| formula | symmetry | system | functional | remark | result |
|---|---|---|---|---|---|
| SnPdLa | P31m, #157 | - | r²SCAN | - | lattice parameter a 7.696 angstrom; lattice parameter c 4.218 angstrom |
| hexagonal SnNi3 | - | beryllium incorporated on the tin sublattice (Be_Sn), 1-in-6 replacement | r²SCAN | - | lattice parameter a 5.187 angstrom; lattice parameter c 4.163 angstrom; average distance from the impurity site to the 12 nearest atoms 2.514 angstrom; relative change in volume per atom -3.276 % |
| Sn6GeSi5 | Pm, #6 | - | r²SCAN | - | lattice parameter a 7.387 angstrom; unit cell dimension b 4.253 angstrom; lattice parameter c 10.45 angstrom |
| Ga2Te5 | I4/m, #87 | scandium incorporated on the gallium sublattice (Sc_Ga), 1-in-8 replacement | r²SCAN | - | lattice parameter a 8.152 angstrom; lattice parameter c 6.968 angstrom; average distance from the impurity site to the 4 nearest atoms 2.812 angstrom; relative change in volume per atom 0.963 % |
| AlPdZr2 | P4/mmm, #123 | tantalum incorporated on the zirconium sublattice (Ta_Zr), 1-in-16 replacement | r²SCAN | - | lattice parameter a 3.027 angstrom; lattice parameter c 8.037 angstrom; average distance from the impurity site to the 12 nearest atoms 2.920 angstrom; relative change in volume per atom -0.864 % |
| V4O3F5 | Imm2, #44 | titanium incorporated on the vanadium sublattice (Ti_V) (next to 3 F and 3 O), 1-in-12 replacement | r²SCAN | - | lattice parameter a 6.088 angstrom; unit cell dimension b 6.846 angstrom; lattice parameter c 6.479 angstrom; average distance from the impurity site to the 6 nearest atoms 1.996 angstrom; relative change in volume per atom 0.558 % |
| Ca6Si2O | P21/c | - | HSE | - | lattice parameter a 6.781 angstrom; unit cell dimension b 6.912 angstrom; lattice parameter c 11.77 angstrom |
| InHf6Sb | Pm-3, #200 | bismuth incorporated on the antimony sublattice (Bi_Sb), 1-in-4 replacement | r²SCAN | - | lattice parameter a 5.570 angstrom; average distance from the impurity site to the 12 nearest atoms 3.162 angstrom; relative change in volume per atom 0.630 % |
| CoLi2GeS4 | Pc, #7 | phosphorus incorporated on the sulfur sublattice (P_S) (site 1 of 4), 1-in-16 replacement | HSE | - | lattice parameter a 6.284 angstrom; unit cell dimension b 6.540 angstrom; lattice parameter c 10.07 angstrom; average distance from the impurity site to the 4 nearest atoms 2.432 angstrom; relative change in volume per atom 0.661 % |
| Co7Hf4Ge6 | Im-3m, #229 | lanthanum incorporated on the hafnium sublattice (La_Hf), 1-in-8 replacement | r²SCAN | - | lattice parameter a 7.852 angstrom; average distance from the impurity site to the 12 nearest atoms 2.891 angstrom; relative change in volume per atom 2.831 % |
| GaInScN3 | Cc, #9 | titanium incorporated on the scandium sublattice (Ti_Sc), 1-in-6 replacement | r²SCAN | - | lattice parameter a 10.26 angstrom; unit cell dimension b 5.912 angstrom; lattice parameter c 5.393 angstrom; average distance from the impurity site to the 4 nearest atoms 1.954 angstrom; relative change in volume per atom -0.140 % |
| Bi2ScAg2Li | C2/m, #12 | - | GGA-PBEsol | doubtful | lattice parameter a 7.900 angstrom |
| cubic BiK3 | Fm-3m, #225 | silicon incorporated on the bismuth sublattice (Si_Bi), 1-in-8 replacement | r²SCAN | - | lattice parameter a 8.584 angstrom; average distance from the impurity site to the 8 nearest atoms 3.630 angstrom; relative change in volume per atom -0.680 % |
| Pb2K2Ge2O7 | P-3, #147 | - | HSE | - | lattice parameter a 5.807 angstrom; lattice parameter c 8.035 angstrom |
| Ta3ReSe8 | Imm2 | As substituting for Se (site 3 of 4), 6.25% As | r2SCAN+rVV10 | - | lattice parameter a 3.404 angstrom; unit cell dimension b 25.76 angstrom; lattice parameter c 5.881 angstrom; average distance from the impurity site to the 3 nearest atoms 2.559 angstrom; relative change in volume per atom -0.342 % |
| AlCo2Si2 | P-3m1, #164 | platinum incorporated on the aluminum sublattice (Pt_Al), 1-in-6 replacement | r²SCAN | - | lattice parameter a 3.922 angstrom; lattice parameter c 4.580 angstrom; average distance from the impurity site to the 6 nearest atoms 2.455 angstrom; relative change in volume per atom 1.383 % |